Simulation summary

The reaction C6H6N* + H2O → aniline + OH* at a full inhibitor layer of aniline (bound by aniline + OH* → C6H6N* + H2O; 2.3 per nm²) on monoclinic ZrO2(-111), hydroxylated (4.5 bridging OH per nm²) (surface cell area 1.33 nm², p = 10 Pa) was studied in transition-state theory on HSE06-D3(BJ)//r2SCAN+rVV10 (remark: r2SCAN+rVV10 missed its lab check on layers' densities and losses), where its Arrhenius activation energy for reaction from the adsorbed state (250 °C) equals 0.31 eV, its log10 of the forward rate constant from the adsorbed state (s⁻¹) at 250 °C equals 9.8, its decadic logarithm of the reverse reaction rate constant, k in s⁻¹, at 250 °C equals 9.0, its Ea for desorption of the gaseous product (Arrhenius, 250 °C) equals 1.31 eV, its log10(k_des/s⁻¹) of the gaseous product at 250 °C equals 5.8 and its log10 of the reaction probability per impingement at T = 250 °C equals -2.2.
The reaction Ru(C6H6)(chd) → Ru(chd)* + C6H6* (Ru(C6H6)(chd) = (benzene)(1,3-cyclohexadiene)ruthenium) at a full inhibitor layer of acetic acid (bound by AcOH → C2H3O2* + ½ H2; 5.6 per nm²), less one molecule per cell, on bare TiN(100) (1.78 nm² cell, gas at 10 Pa) was studied in transition-state theory on r2SCAN+rVV10 (remark: not checked against measurements; from a constrained structure, not a true saddle; its electronic state is in doubt; with estimated vibrations), where its Arrhenius activation energy for reaction from the adsorbed state (250 °C) equals 0.85 eV, its log10 of the frequency factor for reaction of the adsorbed molecule in s⁻¹ at 250 °C equals 13.0, its log10 of the forward rate constant from the adsorbed state (s⁻¹) at 250 °C equals 4.8, its decadic logarithm of the reverse reaction rate constant, k in s⁻¹, at 250 °C equals 5.9 and its log10 of the one-way (forward) rate per site in s⁻¹ at 250 °C, with no reverse reaction equals 0.8.
Within transition-state theory on rev-vdW-DF2//r2SCAN+rVV10, the reaction O-H* + RuO4 → O-RuO3(OH)* on amorphous TiO2 with 4.1 OH/nm² (surface cell area 1.46 nm², p = 10 Pa) (remark: this method missed its lab check on sticking probabilities; one patch of a glass that a learned potential made) is found to have an Arrhenius activation energy for reaction from the adsorbed state (250 °C) of 1.07 eV, a log10 of the forward rate constant from the adsorbed state (s⁻¹) at 250 °C of 1.1, a decadic logarithm of the reverse reaction rate constant, k in s⁻¹, at 250 °C of 9.7 and a log10 of the one-way (forward) rate per site in s⁻¹ at 250 °C, with no reverse reaction of -7.5.
Within transition-state theory on r2SCAN+rVV10, the reaction Hf(NEtMe)4 → C12H31HfN4* + H* (by C-H scission; Hf(NEtMe)4 = tetrakis(ethylmethylamido)hafnium) at a full inhibitor layer of butanethiol (bound by BuSH → C4H9S* + ½ H2; 5.7 per nm²) on pristine Ru(0001) (surface cell area 1.57 nm², p = 10 Pa) (remark: not checked against measurements; from a constrained structure, not a true saddle; with estimated vibrations) is found to have an Arrhenius activation energy for reaction from the adsorbed state (250 °C) of 5.62 eV, a log10 of the frequency factor for reaction of the adsorbed molecule in s⁻¹ at 250 °C of 9.7, a log10 of the forward rate constant from the adsorbed state (s⁻¹) at 250 °C of -44.4 and a log10 of the reaction probability per impingement at T = 250 °C of -59.4.
Within transition-state theory on optB88-vdW//r2SCAN+rVV10, the reaction [C4H12NSi]H* + HfCl4 → [C4H12NSi]HfCl3* + HCl at a full inhibitor layer of bis(dimethylamino)dimethylsilane (bound by SiMe2(NMe2)2 + 2 H* → SiC4H13N* + C2H7N; 2.0 per nm²) on amorphous WO3 with 4.1 × 10¹⁴ OH/cm² (model of W native oxide) (surface cell area 1.46 nm², p = 10 Pa) (remark: not checked against measurements; from a constrained structure, not a true saddle; one patch of a glass that a learned potential made; other bonds change too; the products lie above the transition state; the reference layer relaxed to a lower form; with estimated vibrations) is found to have an Arrhenius activation energy for reaction from the adsorbed state (250 °C) of 1.05 eV, a log10 of the forward rate constant from the adsorbed state (s⁻¹) at 250 °C of 3.0 and a log10 of the reaction probability per impingement at T = 250 °C of -4.5.
The reaction [C6H13S]* + Mo(CO)6 → [C6H13S]Mo(CO)5* + CO at a full inhibitor layer of hexanethiol (bound by HexSH + OH* → C6H13S* + H2O; 4.5 per nm²) on amorphous Al2O3 with 7.2 OH/nm² (surface cell area 1.11 nm², p = 10 Pa) was studied in transition-state theory on optB88-vdW//r2SCAN+rVV10 (remark: not checked against measurements; from a constrained structure, not a true saddle; one patch of a glass that a learned potential made; the slab has a lower form; with estimated vibrations), where its Arrhenius activation energy for reaction from the adsorbed state (250 °C) equals 2.93 eV, its log10 of the forward rate constant from the adsorbed state (s⁻¹) at 250 °C equals -16.0, its decadic logarithm of the reverse reaction rate constant, k in s⁻¹, at 250 °C equals 1.4 and its log10 of the reaction probability per impingement at T = 250 °C equals -27.5.
The reaction Si-H* + BuPO3H2 → Si-O2P(OH)Bu* + H2 (BuPO3H2 = butylphosphonic acid) on Si(100)-(2×1) with two H per dimer, one on each dimer atom (surface cell area 1.18 nm², p = 10 Pa) was studied in transition-state theory on optB88-vdW//r2SCAN+rVV10 (remark: r2SCAN+rVV10 missed its lab check on sticking probabilities), where its Arrhenius activation energy for reaction from the adsorbed state (250 °C) equals 0.74 eV, its log10 of the forward rate constant from the adsorbed state (s⁻¹) at 250 °C equals 4.5, its decadic logarithm of the reverse reaction rate constant, k in s⁻¹, at 250 °C equals -3.1 and its log10 of the reaction probability per impingement at T = 250 °C equals -7.0.
The reaction aniline → C6H6N* + H* (by C-H scission) on bare RuO2(110) (1.18 nm² cell, gas at 10 Pa) was studied in transition-state theory on rev-vdW-DF2//r2SCAN+rVV10 (remark: this method missed its lab check on sticking probabilities; its electronic state is in doubt; r2SCAN+rVV10's magnetism here may be an artefact; with estimated vibrations), where its Arrhenius activation energy for reaction from the adsorbed state (250 °C) equals 0.47 eV, its log10 of the forward rate constant from the adsorbed state (s⁻¹) at 250 °C equals 8.2, its decadic logarithm of the reverse reaction rate constant, k in s⁻¹, at 250 °C equals 8.2 and its log10 of the one-way (forward) rate per site in s⁻¹ at 250 °C, with no reverse reaction equals 4.4.
Within transition-state theory on r2SCAN+rVV10, the reaction RuO4 → RuO3* + O* on Mo(110) + (2×1)-O(3-fold hollow) at θ = 1/2 (surface cell area 1.12 nm², p = 10 Pa) (remark: this method missed its lab check on sticking probabilities; a higher saddle may lie on the way; includes a rearrangement of the surface; other bonds change too; the adsorbed molecule has a nearly broken bond) is found to have an Arrhenius activation energy for reaction from the adsorbed state (250 °C) of 0.41 eV, a log10 of the frequency factor for reaction of the adsorbed molecule in s⁻¹ at 250 °C of 13.3, a log10 of the forward rate constant from the adsorbed state (s⁻¹) at 250 °C of 9.4 and a log10 of the one-way (forward) rate per site in s⁻¹ at 250 °C, with no reverse reaction of 4.3.
The reaction C3H9OSi* + H2 → C3H10OSi + H* at a full inhibitor layer of (dimethylamino)trimethylsilane (bound by SiMe3(NMe2) + H* → SiC3H9* + C2H7N; 2.5 per nm²) on amorphous HfO2 with 6.7 OH/nm² (surface cell area 1.19 nm², p = 10 Pa) was studied in transition-state theory on optB88-vdW//r2SCAN+rVV10 (remark: r2SCAN+rVV10 missed its lab check on layers' densities and losses; one patch of a glass that a learned potential made), where its Arrhenius activation energy for reaction from the adsorbed state (250 °C) equals 1.73 eV, its log10 of the forward rate constant from the adsorbed state (s⁻¹) at 250 °C equals -6.4, its decadic logarithm of the reverse reaction rate constant, k in s⁻¹, at 250 °C equals 12.3 and its log10 of the reaction probability per impingement at T = 250 °C equals -19.1.
The reaction Ru(dmbd)(CO)2* + H2 → Ru(dmbd)(CO)2(H2) (which leaves the surface) on amorphous Si3N4 with 4.3 NH2 and 4.3 NH per nm², carrying the product of Ru(dmbd)(CO)3 → Ru(dmbd)(CO)2* + CO (surface cell area 1.16 nm², p = 10 Pa) was studied in transition-state theory on optB88-vdW//r2SCAN+rVV10 (remark: not checked against measurements; its edge-sharing tetrahedra may be unusually reactive; one patch of a glass that a learned potential made; the slab has a lower form), where its Arrhenius activation energy for reaction from the adsorbed state (250 °C) equals 1.06 eV, its log10 of the forward rate constant from the adsorbed state (s⁻¹) at 250 °C equals 2.9, its decadic logarithm of the reverse reaction rate constant, k in s⁻¹, at 250 °C equals 9.4, its Ea for desorption of the gaseous product (Arrhenius, 250 °C) equals 0.67 eV, its log10(k_des/s⁻¹) of the gaseous product at 250 °C equals 11.2 and its log10 of the reaction probability per impingement at T = 250 °C equals -10.1.
The reaction Ru(tmm)(CO)3 → Ru(tmm)(CO)2* + CO (Ru(tmm)(CO)3 = tricarbonyl(trimethylenemethane)ruthenium) at a full inhibitor layer of (dimethylamino)dimethyl(octyl)silane (bound by SiMe2(nOct)(NMe2) + H* → SiC10H23* + C2H7N; 0.7 per nm²) on methylated a-SiO2 representing SiOCH, with surface densities of 2.8 nm⁻² for Si-CH3 and 1.4 nm⁻² for OH (surface cell area 1.45 nm², p = 10 Pa) was studied in transition-state theory on ωB97M-V//r2SCAN+rVV10 (remark: not checked against measurements; one patch of a glass that a learned potential made; the slab may have a lower form; with estimated vibrations), where its Arrhenius activation energy for reaction from the adsorbed state (250 °C) equals 1.71 eV, its log10 of the forward rate constant from the adsorbed state (s⁻¹) at 250 °C equals -3.4, its decadic logarithm of the reverse reaction rate constant, k in s⁻¹, at 250 °C equals 9.0, its Ea for desorption of the gaseous product (Arrhenius, 250 °C) equals 0.20 eV, its log10(k_des/s⁻¹) of the gaseous product at 250 °C equals 12.1 and its log10 of the reaction probability per impingement at T = 250 °C equals -16.4.
The reaction MoCl5 → MoCl4* + Cl* at a full inhibitor layer of acetic acid (bound by AcOH → C2H3O2* + ½ H2; 6.7 per nm²), less one molecule per cell, on bare Cu(111) (1.48 nm² cell, gas at 10 Pa) was studied in transition-state theory on r2SCAN+rVV10 (remark: not checked against measurements; from a constrained structure, not a true saddle; the adsorbed precursor is ionized, so this holds only at about one per cell; the inhibitors move aside, over an unknown barrier; the top may be a constrained point on the way into the layer; with estimated vibrations), where its Arrhenius activation energy for reaction from the adsorbed state (400 °C) equals 0.20 eV, its log10 of the frequency factor for reaction of the adsorbed molecule in s⁻¹ at 400 °C equals 13.1, its log10 of the forward rate constant from the adsorbed state (s⁻¹) at 400 °C equals 11.6 and its log10 of the one-way (forward) rate per site in s⁻¹ at 400 °C, with no reverse reaction equals 4.1.
Within transition-state theory on r2SCAN+rVV10, the reaction Hf(NEtMe)4 → C12H31HfN4* + H* (by C-H scission; Hf(NEtMe)4 = tetrakis(ethylmethylamido)hafnium) at a full inhibitor layer of trimethoxy(propyl)silane (bound by Si(nPr)(OMe)3 → SiC5H13O2* + CH2O* + ½ H2; 2.0 per nm²), less one molecule per cell, on pristine W(110) (surface cell area 1.48 nm², p = 10 Pa) (remark: not checked against measurements; an unconfirmed saddle; the reference layer relaxed to a lower form; with estimated vibrations) is found to have an Arrhenius activation energy for reaction from the adsorbed state (250 °C) of 0.36 eV, a log10 of the frequency factor for reaction of the adsorbed molecule in s⁻¹ at 250 °C of 9.4, a log10 of the forward rate constant from the adsorbed state (s⁻¹) at 250 °C of 6.0, a decadic logarithm of the reverse reaction rate constant, k in s⁻¹, at 250 °C of 4.3 and a log10 of the reaction probability per impingement at T = 250 °C of -2.4.
The reaction O-H* + MoF6 → O-MoF5* + HF on amorphous Si2N2O functionalized with NH2 at 1.7/nm², OH at 3.4/nm² and NH at 3.4/nm² (surface cell area 1.18 nm², p = 10 Pa) was studied in transition-state theory on HSE06-D3(BJ)//r2SCAN+rVV10 (remark: r2SCAN+rVV10 missed its lab check on sticking probabilities; includes a surface proton's move; its edge-sharing tetrahedra may be unusually reactive; one patch of a glass that a learned potential made; the slab has a lower form), where its Arrhenius activation energy for reaction from the adsorbed state (250 °C) equals 0.78 eV and its log10 of the forward rate constant from the adsorbed state (s⁻¹) at 250 °C equals 5.6.
Within transition-state theory on r2SCAN+rVV10, the reaction [C4H9S]* + MoCl5 → Cl* + [C4H9S]MoCl4 at a full inhibitor layer of butanethiol (bound by BuSH + OH* → C4H9S* + H2O; 5.6 per nm²) on Cu native-oxide surrogate, Cu2O(100) with 5.6 bridging OH per square nanometer (surface cell area 1.43 nm², p = 10 Pa) (remark: not checked against measurements; a higher saddle may lie on the way; a surface atom is drawn up, over an unknown barrier; from a constrained structure, not a true saddle; includes a rearrangement of the surface; the adsorbed precursor is ionized, so this holds only at about one per cell; the top may be a constrained point on the way into the layer; with estimated vibrations) is found to have an Arrhenius activation energy for reaction from the adsorbed state (400 °C) of 2.32 eV, a log10 of the frequency factor for reaction of the adsorbed molecule in s⁻¹ at 400 °C of 12.8 and a log10 of the forward rate constant from the adsorbed state (s⁻¹) at 400 °C of -4.5.
Within transition-state theory on rev-vdW-DF2//r2SCAN+rVV10, the reaction Mo(cht)(CO)3 → C10H7MoO3* + H* (by C-H scission; Mo(cht)(CO)3 = tricarbonyl(cycloheptatriene)molybdenum) on bare (001) face of TiSi2 in the C54 structure (Strukturbericht notation) (surface cell area 1.57 nm², p = 10 Pa) (remark: this method missed its lab check on sticking probabilities; a lower path may exist; a lower, reacted state exists; includes a rearrangement of the surface; other bonds change too; the adsorbed molecule has a nearly broken bond; the slab has a lower form) is found to have an Arrhenius activation energy for reaction from the adsorbed state (250 °C) of 0.93 eV and a log10 of the forward rate constant from the adsorbed state (s⁻¹) at 250 °C of 1.7.
Within transition-state theory on optB88-vdW//r2SCAN+rVV10, the reaction MoCl4* + H2 → MoHCl3* + HCl on wurtzite CoO(0001) with 5.7 bridging OH per nm² (a model of cobalt's native oxide), carrying the product of MoCl5 → MoCl4* + Cl* (surface cell area 1.40 nm², p = 10 Pa) (remark: not checked against measurements; a lower path may exist; a spin crossing wasn't calculated; the precursor's own reaction is doubtful; this method nearly closes the oxide's gap) is found to have an Arrhenius activation energy for reaction from the adsorbed state (250 °C) of 0.85 eV, a log10 of the forward rate constant from the adsorbed state (s⁻¹) at 250 °C of 4.5 and a log10 of the reaction probability per impingement at T = 250 °C of -13.3.